Calculated properties

Sr on Hf's site in HfO2 [Pca21] (net spin 1 μB at charge +1 and 0 μB at charge 0) was studied in DD-r²SCAN (remark: the same atoms are lower as another defect), where its (+1/0) charge transition level above the VBM equals 1.13 eV and its (+1/0) charge transition level below the CBM equals 5.75 eV. The Ag_Si defect in zircon-type hafnium silicate was studied in HSE06 hybrid DFT (remark: less sure for a partly filled d or f shell; the host's gap may be too narrow), where its (+1/-1) charge transition level above the VBM equals 1.72 eV, its (+1/-1) charge transition level below the CBM equals 5.52 eV, its (-1/-2) charge transition level above the VBM equals 3.05 eV, its (-1/-2) charge transition level below the CBM equals 4.19 eV, its (-2/-3) charge transition level above the VBM equals 4.30 eV and its (-2/-3) charge transition level below the CBM equals 2.94 eV. Within DD-r²SCAN, a nearest-neighbor Ti_Si–P_Si pair in 4H-silicon carbide (lowest formation energy configuration for each q) (remark: not checked against measurements) is found to have a (+1/0) charge transition level above the VBM of 2.60 eV, a shift per unit pressure of the (+1/0) defect level measured from the valence band edge, E_T − E_V of 13 meV/GPa and a ∂(E_CBM − ε(+1/0))/∂P of -10 meV/GPa. Ag on Ga's site in GaAlSb2 [P-4m2] (an ordered alloy) was studied in DD-RSH-CAM (remark: spin-orbit coupling matters here, and is left out; may be too deep; less sure for a partly filled d or f shell), where its (0/-1) charge transition level above the VBM equals 0.25 eV, its (0/-1) charge transition level below the CBM equals 0.91 eV, its (-1/-2) charge transition level above the VBM equals 0.57 eV and its (-1/-2) charge transition level below the CBM equals 0.59 eV. La on Zr's site in monoclinic ZrO2 [P21/c] (net spin 2 μB at charge +1 and 1 μB at charge 0) was studied in DD-r²SCAN (remark: the same atoms are lower as another defect; the host itself traps this carrier about as well), where its (+1/0) charge transition level above the VBM equals 0.75 eV and its (+1/0) charge transition level below the CBM equals 5.26 eV. Within r²SCAN+rVV10, Ta_W in freestanding 1L WS2 (2H phase, biaxial strain ε = +4%) (remark: such values missed their lab check) is found to have a (0/-1) charge transition level above the VBM of 0.47 eV, a (0/-1) charge transition level below the CBM of 0.54 eV and a (0/-1) charge transition level relative to the vacuum level of -5.22 eV. Within HSE06 hybrid DFT, C on O's site next to Ca on Ga's site in beta-Ga2O3 [C2/m] (in its lowest form at each charge) (remark: the pair may not be bound; its two charges lie on unlike sites or axes; not checked against measurements) is found to have a (0/-2) charge transition level above the VBM of 3.66 eV, a shift per unit pressure of the (0/-2) defect level measured from the valence band edge, E_T − E_V of 26 meV/GPa and a ∂(E_CBM − ε(0/-2))/∂P of 21 meV/GPa. Within G0W0 from r²SCAN + r²SCAN relaxation energies, the Ce_Si defect in zircon-type ZrSiO4 (remark: less sure for a partly filled d or f shell; the host's gap may be too narrow; not converged with the cell's size; not checked against measurements) is found to have a (0/-1) charge transition level above the VBM of 5.11 eV. Within HSE06 hybrid DFT, Hf on Si's site next to interstitial O in alpha-quartz SiO2 [P3221] (in its lowest form at each charge) (remark: not checked against measurements) is found to have a (0/-1) charge transition level above the VBM of 3.53 eV, a shift per unit pressure of the (0/-1) defect level measured from the valence band edge, E_T − E_V of 14 meV/GPa and a ∂(E_CBM − ε(0/-1))/∂P of 91 meV/GPa. A nearest-neighbor Mn_i–B_Si pair in diamond cubic silicon (N↑ − N↓ equivalent to 5 μB at q = +1 and 4 μB at q = 0) was studied in HISS (remark: this method missed its lab check), where its (+1/0) charge transition level above the VBM equals 1.06 eV and its (+1/0) charge transition level below the CBM equals 0.37 eV. Within r²SCAN with HSE06 band edges, the Se_O defect in YAG (YAG) (remark: an unsure finite-size correction; the carriers may be the host's own; a charge may not be stable; the host's gap may be too narrow) is found to have a (+6/+4) charge transition level above the VBM of 0.45 eV and a (+6/+4) charge transition level below the CBM of 5.80 eV. A nearest-neighbor H_i–C_N pair in β-silicon nitride (N site with 3 Si ligands, mean bond length 1.73 Å, net spin moment 0 μB when the charge is +2 and 1 μB when it is +1, metastable geometry at charge +1) was studied in HSE06 hybrid DFT (remark: one charge is never the lowest (negative U); the pair isn't bound at some charges), where its (+2/+1) charge transition level above the VBM equals 0.43 eV and its (+2/+1) charge transition level below the CBM equals 5.34 eV.